formula	space group	functional	remark	energy of mixing from RuSi and RuGe in the P213 structure [meV/atom]
Ru$_8$SiGe$_7$	R3	PBE0	doubtful: it includes the strain energy of another functional's geometry	5.669
Ru$_2$SiGe	P2$_1$	N12	doubtful: it includes the strain energy of another functional's geometry	9.982